Computed values

Formula & Symmetry & Theory & Heat of formation [eV atom⁻¹] \\
\hline
ordered Ba$_{2}$SbI$_{0.5}$Br$_{0.5}$ & No. 166 & r2SCAN+rVV10 & -1.7 \\